Computed values

Within r2SCAN on HSE06 geometries, a defect pair of a vacant N site and B substituting for Si in β-silicon nitride (charge +1, spin 1/2, on the N site with 3 Si at a mean 1.73 Å, about Cs symmetry, nucleus: N with 3 Si at 1.70 to 1.76 Å, 1.7 Å from the atom with the most spin, mean of 2 alike) (remark: this charge is never the stable one) is found to have a ¹⁴N nuclear quadrupole coupling constant of -2.22 MHz and a spin density integrated over the atom's Voronoi cell of 0.026 electrons.